r2SCAN meta-GGA predicts that a C atom occupying a N lattice site (CN) (next to 2 Ta and 4 W) in orthorhombic TaW2MoN4 in Amm2, no. 38 (8.33% C doping) has a lattice constant a of 2.868 Å, a lattice constant b of 5.777 Å, a lattice constant c of 10.02 Å, a mean distance from the doped site to its 6 nearest neighbours of 2.201 Å and a change in volume per atom of 0.118 %.
r²SCAN+D3(BJ) gives Br substituting for Se in WSSe in P-3m1 (1 in 8) a lattice constant a of 3.223 Å, a lattice constant c of 12.85 Å, a mean distance from the doped site to its 3 nearest neighbours of 2.645 Å and a change in volume per atom of 0.175 %.
DFT (PBEsol) predicts that orthorhombic MgZn2O3 in Imm2, no. 44 (biaxial ε∥ = +1% in (100) ∥ {110}_cubic) has a lattice constant a of 3.213 Å, a lattice constant b of 3.274 Å and a lattice constant c of 13.66 Å.
DFT (PBE) predicts that TaSi in Cmmm has a lattice constant a of 3.567 Å, a lattice constant b of 4.694 Å, a lattice constant c of 3.782 Å, a density of 10.96 g/cm³, a mean distance to the nearest neighbour of 2.599 Å and a mean distance from Ta to its 12 nearest neighbours of 2.854 Å.
r²SCAN+D3(BJ) gives a P atom occupying a S lattice site (PS) (site 1 of 4) in monoclinic Mo3S4SeTe in Cm, no. 8 (1/20 substitution) a lattice constant a of 12.87 Å, a lattice constant b of 3.264 Å, a lattice constant c of 9.944 Å, a mean distance from the doped site to its 3 nearest neighbours of 2.405 Å and a change in volume per atom of -0.882 %.
DFT (PBE) gives B at a substitutional site (BGe) in α-Ge (1/32 substitution) a lattice constant a of 5.698 Å, a mean distance from the doped site to its 4 nearest neighbours of 2.155 Å and a change in volume per atom of -3.561 %.
r2SCAN meta-GGA gives a Sr atom occupying a Th lattice site (SrTh) in cubic ThPt2 in Fd-3m, no. 227 (1/8 substitution) a lattice constant a of 7.798 Å, a mean distance from the doped site to its 16 nearest neighbours of 3.275 Å and a change in volume per atom of -0.117 %.
DFT (PBEsol) gives CdSiCTe in P3m1 a lattice constant a of 3.846 Å, a lattice constant c of 6.745 Å, a density of 5.383 g/cm³, a mean distance to the nearest neighbour of 2.111 Å and a shortest distance between two atoms of 1.755 Å.
DFT (PBEsol) gives hexagonal Mg5In in P-62m, no. 189 a lattice constant a of 5.528 Å, a lattice constant c of 5.063 Å, a density of 2.929 g/cm³, a mean distance to the nearest neighbour of 3.128 Å and a shortest distance between two atoms of 3.125 Å.
PBE+D3(BJ) gives a Sb atom occupying a Te lattice site (SbTe) (site 3 of 3) in trigonal Ti4S2Se3Te3 in P3m1, no. 156 (1/9 substitution) a lattice constant a of 3.446 Å, a lattice constant c of 25.76 Å, a mean distance from the doped site to its 3 nearest neighbours of 2.979 Å and a change in volume per atom of -1.039 %.
r2SCAN meta-GGA gives a Te atom occupying a Sb lattice site (TeSb) (next to 4 Al) in orthorhombic ordered Ga0.2Al0.8Sb in Imm2, no. 44 (20% Te doping) a lattice constant a of 4.507 Å, a lattice constant b of 21.72 Å, a lattice constant c of 6.092 Å, a mean distance from the doped site to its 4 nearest neighbours of 2.739 Å and a change in volume per atom of 1.325 %.
r2SCAN meta-GGA gives trigonal HfTi2Si3C6 in P31m, no. 157 a lattice constant a of 5.675 Å and a lattice constant c of 5.207 Å.
DFT (PBEsol) predicts that tetragonal Cs2FI in P4/mbm, no. 127 has a lattice constant a of 8.704 Å, a lattice constant c of 4.141 Å, a density of 4.358 g/cm³, a mean distance to the nearest neighbour of 3.101 Å and a mean distance from I to its 14 nearest neighbours of 4.051 Å.
r2SCAN meta-GGA predicts that a Sn atom occupying an As lattice site (SnAs) (4-fold site) in tetragonal YCuAs2 in P4/nmm, no. 129 (1/16 substitution) has a lattice constant a of 3.923 Å, a lattice constant c of 9.882 Å, a mean distance from the doped site to its 4 nearest neighbours of 2.593 Å and a change in volume per atom of 1.528 %.
DFT (PBEsol) gives an O atom occupying a F lattice site (OF) (site 1 of 4) in monoclinic CaPbF4 in P21/m, no. 11 (12.5% O doping) (remark: doubtful) a lattice constant a of 6.112 Å and a lattice constant b of 3.656 Å.
DFT (PBEsol) predicts that a Ga atom occupying a Ge lattice site (GaGe) in a sheet of GeSc2Te4 (1/4 substitution) has a lattice constant a of 4.092 Å, a height between the outermost atoms of 10.37 Å, a mean distance from the doped site to its 6 nearest neighbours of 2.950 Å and a change in area per atom of -0.839 %.